| Formula | Method | Remark | Result |
|---|---|---|---|
| transfer of the cyclo-C(CH2CH2)CHCHCHCHCH ligand from the Ru adatom of Ru(cyclo-C(CH2CH2)CHCHCHCHCH)* to the Ru(10-15) surface | RPBE//rev-vdW-DF2 | the barrier may be too low, as DFT didn't follow the whole path | forward activation barrier from the adsorbed reactant 1.35 eV |
| the reaction SiH2F2* → SiHF2* + H* on Mo(110) | r2SCAN+rVV10//rev-vdW-DF2 | the same calculation in rev-vdW-DF2 missed its lab check; it probably has a faster way to split | forward activation barrier from the adsorbed reactant 0.02 eV; transition-state level on the energy profile, with the gas-phase reactant as zero -2.41 eV |